{"compound": "individual Ge atom on the (0001) surface of Zr", "method": "transition-state theory on PBEsol", "remark": "the same calculation in r2SCAN+rVV10 missed its lab check on barriers", "jump rate per path along the easiest diffusion direction at 25 °C [s⁻¹]": 2.1e+10, "jump rate per path along the easiest diffusion direction at 100 °C [s⁻¹]": 5.9e+10}
{"compound": "a single Cu adatom on Al(111) with Mn in a quarter of its top layer", "method": "transition-state theory on PBEsol", "remark": "not checked against measurements; the adatom is metastable, as it's lower once it enters or rearranges the surface; the adatom is partly embedded, or the surface buckles under it; the added element's arrangement is assumed", "jump rate per path along the easiest diffusion direction at 25 °C [s⁻¹]": 2.6e-06, "jump rate per path along the easiest diffusion direction at 100 °C [s⁻¹]": 0.012, "jump rate per path along the easiest diffusion direction at 250 °C [s⁻¹]": 190, "jump rate per path along the easiest diffusion direction at 400 °C [s⁻¹]": 41000}
{"compound": "adsorbed Rh monomer on two Rh monolayers grown pseudomorphically on Cu(111)", "method": "transition-state theory on RPBE", "remark": "not checked against measurements; the adatom is partly embedded, or the surface buckles under it; probably depends on the cell's size; the added element's arrangement is assumed; the prefactor is assumed, and may be tenfold off; only a scale, as the barrier is under 3 kT", "jump rate per path along the easiest diffusion direction at 250 °C [s⁻¹]": 8.1e+11, "jump rate per path along the easiest diffusion direction at 400 °C [s⁻¹]": 1.9e+12}
{"compound": "individual Cl atom on the (100) surface of Au", "method": "transition-state theory on RPBE with r2SCAN+rVV10's prefactor", "remark": "the same calculation in r2SCAN+rVV10 missed its lab check on barriers", "jump rate per path along the easiest diffusion direction at 25 °C [s⁻¹]": 8.1e+09, "jump rate per path along the easiest diffusion direction at 100 °C [s⁻¹]": 2.6e+10, "jump rate per path along the easiest diffusion direction at 250 °C [s⁻¹]": 1e+11}
{"compound": "single adsorbed tungsten atom on (111)-oriented rhodium strained 3% in biaxial tension", "method": "transition-state theory on RPBE with PBEsol's prefactor", "remark": "not checked against measurements", "jump rate per path along the easiest diffusion direction at 25 °C [s⁻¹]": 140000, "jump rate per path along the easiest diffusion direction at 100 °C [s⁻¹]": 4e+06, "jump rate per path along the easiest diffusion direction at 250 °C [s⁻¹]": 1.9e+08, "jump rate per path along the easiest diffusion direction at 400 °C [s⁻¹]": 1.6e+09}
{"compound": "individual Nb atom on the (100) surface of Ag", "method": "transition-state theory on r2SCAN+rVV10", "remark": "this method missed its lab check on barriers", "jump rate per path along the easiest diffusion direction at 25 °C [s⁻¹]": 410, "jump rate per path along the easiest diffusion direction at 100 °C [s⁻¹]": 38000, "jump rate per path along the easiest diffusion direction at 250 °C [s⁻¹]": 6.9e+06, "jump rate per path along the easiest diffusion direction at 400 °C [s⁻¹]": 1.2e+08}
{"compound": "individual Fe atom on the (0001) surface of Re", "method": "transition-state theory on RPBE with r2SCAN+rVV10's prefactor", "remark": "the same calculation in r2SCAN+rVV10 missed its lab check on barriers", "jump rate per path along the easiest diffusion direction at 25 °C [s⁻¹]": 5.9e+08, "jump rate per path along the easiest diffusion direction at 100 °C [s⁻¹]": 3.2e+09, "jump rate per path along the easiest diffusion direction at 250 °C [s⁻¹]": 2.2e+10, "jump rate per path along the easiest diffusion direction at 400 °C [s⁻¹]": 6.4e+10}
{"compound": "a single Sb adatom on Si(111), with one Cl on each top Si atom", "method": "transition-state theory on HSE06//r2SCAN+rVV10", "remark": "the same calculation in r2SCAN+rVV10 missed its lab check on barriers; a barrier under about 0.01 eV isn't resolved; the adatom is metastable, as it's lower once it enters or rearranges the surface; the prefactor is assumed, and may be tenfold off; only a scale, as the barrier is under 3 kT", "jump rate per path along the easiest diffusion direction at 25 °C [s⁻¹]": 5.3e+12, "jump rate per path along the easiest diffusion direction at 100 °C [s⁻¹]": 6.9e+12, "jump rate per path along the easiest diffusion direction at 250 °C [s⁻¹]": 1e+13, "jump rate per path along the easiest diffusion direction at 400 °C [s⁻¹]": 1.3e+13}
{"compound": "a single Mn adatom on Pt(111)", "method": "transition-state theory on PBEsol with r2SCAN+rVV10's prefactor", "remark": "the same calculation in r2SCAN+rVV10 missed its lab check on barriers", "jump rate per path along the easiest diffusion direction at 25 °C [s⁻¹]": 5.6e+09, "jump rate per path along the easiest diffusion direction at 100 °C [s⁻¹]": 1.9e+10, "jump rate per path along the easiest diffusion direction at 250 °C [s⁻¹]": 7.8e+10}
{"compound": "single hydrogen adatom supported on monolayer SnS₂ in the 1T phase", "method": "transition-state theory on HSE06//r2SCAN+rVV10 with r2SCAN+rVV10's prefactor", "remark": "the same calculation in r2SCAN+rVV10 missed its lab check on barriers; the program warned about an electronic state; may depend on the cell and k-mesh", "jump rate per path along the easiest diffusion direction at 25 °C [s⁻¹]": 9.9e+06, "jump rate per path along the easiest diffusion direction at 100 °C [s⁻¹]": 1.5e+08, "jump rate per path along the easiest diffusion direction at 250 °C [s⁻¹]": 3.6e+09, "jump rate per path along the easiest diffusion direction at 400 °C [s⁻¹]": 2.1e+10}
{"compound": "single Co adatom on Mo(110) with 0.25 ML Ga substituted into the top layer", "method": "transition-state theory on RPBE with r2SCAN+rVV10's prefactor", "remark": "not checked against measurements; the added element's arrangement is assumed", "jump rate per path along the easiest diffusion direction at 25 °C [s⁻¹]": 1.5, "jump rate per path along the easiest diffusion direction at 100 °C [s⁻¹]": 410, "jump rate per path along the easiest diffusion direction at 250 °C [s⁻¹]": 240000, "jump rate per path along the easiest diffusion direction at 400 °C [s⁻¹]": 8e+06}
{"compound": "individual Mg atom on the (111) surface of Ir", "method": "transition-state theory on PBEsol with r2SCAN+rVV10's prefactor", "remark": "the same calculation in r2SCAN+rVV10 missed its lab check on barriers; only a scale, as the barrier is under 3 kT", "jump rate per path along the easiest diffusion direction at 250 °C [s⁻¹]": 2.3e+11, "jump rate per path along the easiest diffusion direction at 400 °C [s⁻¹]": 4.1e+11}